## Mg2Zn2TeSe3 (Amm2)
perturbation theory for the dielectric response (r²SCAN) results
electronic dielectric constant used for the polaron calculation: 5.53

## BaCaZnP2 (Cmc2_1)
r2SCAN results
electronic dielectric constant used for the polaron calculation: 8.81
static dielectric constant used in the polaron calculation: 17.4